Computed values

Compound & Space group & Case & Functional & Ionization potential [eV] \\
\hline
tetragonal scandium tantalate & #119 & (100)-oriented surface, 3.9 Å film & DFT-r2SCAN & 7.65 \\
monoclinic ZrSn2S6 & #12 & sheet, 2 layers & rev-vdW-DF2 & 6.74 \\
monoclinic ordered CdS0.25Se0.75 & #8 & (010)-oriented surface, 6.4 Å film & DFT-PBEsol & 5.89 \\
HgCd2S2Se & P3m1 & (11-20) surface, 6.3 Å film & PBE+D3 & 5.61 \\